We ran r2SCAN+rVV10 on C13H8Br2O (space group Ccc2) and found that its electrons per atom (filled shells, Br 4p) is 5.0 and its band centre from the valence band top (filled shells, Br 4p) is -1.93 eV.
When LaZnSb (space group P3m1, trigonal) is calculated with r2SCAN+rVV10, the electrons per atom (filled shells, Sb 5s) is 1.6, the band centre from the Fermi level (filled shells, Sb 5s) is -10.32 eV, the electrons per atom (filled shells, Sb 5p) is 4.0 and the band centre from the Fermi level (filled shells, Sb 5p) is -3.42 eV.
We ran r2SCAN+U on Ra₂NiF₆ (space group I4/mmm, tetragonal) and found that its electrons per atom (filled shells, Ni 3d) is 8.2, its band centre from the valence band top (filled shells, Ni 3d) is -1.60 eV, its electrons per atom (filled shells, F 2p) is 5.8 and its band centre from the valence band top (filled shells, F 2p) is -1.98 eV.
We ran r2SCAN on RbY(TeO₃)₂ (space group Pnma, orthorhombic) and found that its electrons per atom (filled shells, Te 5p) is 2.0, its band centre from the valence band top (filled shells, Te 5p) is -4.03 eV, its electrons per atom (filled shells, O 2p) is 5.0 and its band centre from the valence band top (filled shells, O 2p) is -2.26 eV.
We ran r2SCAN+rVV10 on AuCl (space group I4₁/amd, tetragonal) and found that its electrons per atom (filled shells, Au 5d) is 9.6, its band centre from the valence band top (filled shells, Au 5d) is -3.15 eV, its electrons per atom (filled shells, Cl 3p) is 5.4 and its band centre from the valence band top (filled shells, Cl 3p) is -4.31 eV.
When Rb4V3F10 (space group I4/mmm) is calculated with r2SCAN+U, the electrons per atom (filled shells, Rb 4p) is 6.0, the band centre from the valence band top (filled shells, Rb 4p) is -11.44 eV, the electrons per atom (filled shells, V 3d) is 3.4, the band centre from the valence band top (filled shells, V 3d) is -0.79 eV, the electrons per atom (filled shells, F 2p) is 5.7 and the band centre from the valence band top (filled shells, F 2p) is -5.84 eV.
When ZrAg₂Zn (space group P4mm, tetragonal) is calculated with r2SCAN, the electrons per atom (filled shells, Zr 4d) is 3.4, the band centre from the Fermi level (filled shells, Zr 4d) is -1.62 eV, the electrons per atom (filled shells, Ag 4d) is 9.8, the band centre from the Fermi level (filled shells, Ag 4d) is -5.02 eV, the electrons per atom (filled shells, Zn 3d) is 9.9 and the band centre from the Fermi level (filled shells, Zn 3d) is -7.44 eV.
We ran r2SCAN+U on Mn(HF₂)₂ (space group Fddd, orthorhombic) and found that its electrons per atom (filled shells, Mn 3d) is 5.1, its band centre from the valence band top (filled shells, Mn 3d) is -1.22 eV, its electrons per atom (filled shells, H 1s) is 0.3, its band centre from the valence band top (filled shells, H 1s) is -7.66 eV, its electrons per atom (filled shells, F 2p) is 5.7 and its band centre from the valence band top (filled shells, F 2p) is -3.91 eV.
When LaScNi₄ (space group F-43m, cubic) is calculated with r2SCAN, the electrons per atom (filled shells, Ni 3d) is 8.8 and the band centre from the Fermi level (filled shells, Ni 3d) is -1.95 eV.
When Ca₂InSbO₆ (space group C2/m, monoclinic) is calculated with r2SCAN, the electrons per atom (filled shells, Sb 5p) is 1.1, the band centre from the valence band top (filled shells, Sb 5p) is -4.16 eV, the electrons per atom (filled shells, O 2p) is 5.1 and the band centre from the valence band top (filled shells, O 2p) is -1.76 eV.
We ran r2SCAN on Ni9InSi2 (space group P4/mmm) and found that its electrons per atom (filled shells, Ni 3d) is 8.9, its band centre from the Fermi level (filled shells, Ni 3d) is -1.99 eV, its electrons per atom (filled shells, In 5s) is 1.3, its band centre from the Fermi level (filled shells, In 5s) is -6.67 eV, its electrons per atom (filled shells, In 5p) is 2.4 and its band centre from the Fermi level (filled shells, In 5p) is -4.15 eV.
We ran r2SCAN+U+rVV10 on RbSn₂VF₈ (space group P-1, triclinic) and found that its electrons per atom (filled shells, V 3d) is 2.9, its band centre from the valence band top (filled shells, V 3d) is -2.37 eV, its electrons per atom (filled shells, F 2p) is 5.6 and its band centre from the valence band top (filled shells, F 2p) is -4.79 eV.
We ran r2SCAN on PuAsOSe₂ (space group Pccm, orthorhombic) and found that its electrons per atom (filled shells, As 4p) is 2.5, its band centre from the Fermi level (filled shells, As 4p) is -4.06 eV, its electrons per atom (filled shells, O 2p) is 4.7, its band centre from the Fermi level (filled shells, O 2p) is -4.78 eV, its electrons per atom (filled shells, Se 4p) is 4.3 and its band centre from the Fermi level (filled shells, Se 4p) is -3.23 eV.
We ran r2SCAN+rVV10 on Ag₂AuSnSe₄ (space group I-42m, tetragonal) and found that its electrons per atom (filled shells, Sn 5p) is 2.0, its electrons per atom (filled shells, Se 4p) is 4.6 and its band centre from the Fermi level (filled shells, Se 4p) is -3.09 eV.
We ran r2SCAN+U on YCd₂NpO₆ (space group R3, rhombohedral) and found that its electrons per atom (filled shells, Y 4d) is 1.2, its band centre from the valence band top (filled shells, Y 4d) is -3.58 eV, its electrons per atom (filled shells, Cd 4d) is 9.9, its band centre from the valence band top (filled shells, Cd 4d) is -7.49 eV, its electrons per atom (filled shells, Np 6d) is 1.6 and its band centre from the valence band top (filled shells, Np 6d) is -4.06 eV.
When MnV₂Se₄ (space group C2/m, monoclinic) is calculated with r2SCAN, the electrons per atom (filled shells, Mn 3d) is 5.3, the band centre from the valence band top (filled shells, Mn 3d) is -3.20 eV, the electrons per atom (filled shells, V 3d) is 3.7, the band centre from the valence band top (filled shells, V 3d) is -1.76 eV, the electrons per atom (filled shells, Se 4p) is 4.7 and the band centre from the valence band top (filled shells, Se 4p) is -3.23 eV.
We ran r2SCAN on MnFe₁₄Ge (space group Cmmm, orthorhombic) and found that its electrons per atom (filled shells, Mn 3d) is 5.8, its band centre from the Fermi level (filled shells, Mn 3d) is -1.79 eV, its electrons per atom (filled shells, Fe 3d) is 6.8, its band centre from the Fermi level (filled shells, Fe 3d) is -2.34 eV, its electrons per atom (filled shells, Ge 4s) is 1.5 and its band centre from the Fermi level (filled shells, Ge 4s) is -9.82 eV.
When CaCrF5 (space group P212121) is calculated with r2SCAN+U, the electrons per atom (filled shells, Cr 3d) is 3.8, the band centre from the valence band top (filled shells, Cr 3d) is -2.13 eV, the electrons per atom (filled shells, F 2p) is 5.7 and the band centre from the valence band top (filled shells, F 2p) is -3.64 eV.
When Cu₆AlO₈Cl (space group R-3m, rhombohedral) is calculated with r2SCAN, the electrons per atom (filled shells, O 2p) is 5.1 and the band centre from the Fermi level (filled shells, O 2p) is -4.66 eV.
When AuAsO₃ (space group C2/m, monoclinic) is calculated with r2SCAN, the electrons per atom (filled shells, Au 5d) is 9.5, the band centre from the Fermi level (filled shells, Au 5d) is -3.45 eV, the electrons per atom (filled shells, As 4s) is 0.7, the band centre from the Fermi level (filled shells, As 4s) is -12.32 eV, the electrons per atom (filled shells, As 4p) is 1.2 and the band centre from the Fermi level (filled shells, As 4p) is -8.13 eV.
When Ba2CaBiO6 (space group Fm-3m) is calculated with r2SCAN, the electrons per atom (filled shells, Ba 5p) is 5.9, the band centre from the Fermi level (filled shells, Ba 5p) is -10.80 eV, the electrons per atom (filled shells, Bi 6s) is 0.9, the band centre from the Fermi level (filled shells, Bi 6s) is -7.92 eV, the electrons per atom (filled shells, Bi 6p) is 1.0 and the band centre from the Fermi level (filled shells, Bi 6p) is -3.37 eV.
We ran r2SCAN+U on Rb₂Cr(SO₄)₂·6H₂O (space group P2₁/c, monoclinic) and found that its electrons per atom (filled shells, Rb 4p) is 6.0, its band centre from the valence band top (filled shells, Rb 4p) is -11.36 eV, its electrons per atom (filled shells, Cr 3d) is 4.4, its band centre from the valence band top (filled shells, Cr 3d) is -1.83 eV, its electrons per atom (filled shells, H 1s) is 0.3 and its band centre from the valence band top (filled shells, H 1s) is -9.89 eV.
When LaCoAl₁₁ (space group C2/m, monoclinic) is calculated with r2SCAN, the electrons per atom (filled shells, Al 3p) is 2.1 and the band centre from the Fermi level (filled shells, Al 3p) is -4.23 eV.
We ran r2SCAN on YNi₂Sn (space group P6₃/mmc, hexagonal) and found that its electrons per atom (filled shells, Sn 5p) is 3.1 and its band centre from the Fermi level (filled shells, Sn 5p) is -3.18 eV.